InGaZnO4 in a low-density amorphous state at 4.75 g/cm³, Ga atom (bonded to 4 O; 3.32 Å from the defect) at interstitial H (charge -1; as H on metal; nearest metals Zn at 1.7 Å, In at 2.2 Å, In at 2.2 Å, Ga at 2.9 Å and In at 3.3 Å) by LAK on r²SCAN geometries (remark: such values missed their lab check; a learned potential made the glass; usually not the lowest form at this charge; includes a lasting rearrangement of the glass) => quadrupole interaction constant C_Q of the ⁷¹Ga nucleus 8.6 MHz